orthorhombic Ir2 Ti1 [Cmmm] by HISS => volume 14.2 Å^3/atom